According to r²SCAN, Li2Si2SrZn2 (space group #166) has a hyperbolic window width ΔE of 0.00 eV, a metric chroma (C*) of 4, a L* of 76, an a* of -2, a b* of -3 and a minimum plasma energy over polarizations of 2.03 eV.
At the HSE06 level, NaAlPH (space group P63mc) shows a calculated VBM–CBM gap of 3.10 eV.
At the DD-r²SCANH with spin-orbit coupling level, AgAsO4 (space group #15) shows a smallest vertical gap relative to the band gap E_g, both from DD-r2SCANH of 0.02 eV.
At the r²SCAN level, AlCdSbTe (space group #29) shows a magnetization M of 0.00 μB per atom.